Compound	Space group	Functional	Result
Cr2NiRh	Pmmn	DFT-r2SCAN	shortest Cr–Ni bond length 2.58 Å; shortest Cr–Rh bond length 2.59 Å
Rb3YSc2Se6	C2/m	r²SCAN+rVV10	shortest Sc–Se bond length 2.75 Å; shortest Y–Se bond length 2.86 Å; shortest Rb–Se bond length 3.33 Å
NaDySe2	R-3m	r²SCAN+rVV10	shortest Dy–Se bond length 2.86 Å; shortest Na–Se bond length 3.00 Å
CdS2O3·2H2O	P21/c	r²SCAN+rVV10	shortest H–O bond length 0.97 Å; shortest S–O bond length 1.45 Å; smallest sulfur–sulfur separation d_min 2.07 Å; shortest Cd–O bond length 2.33 Å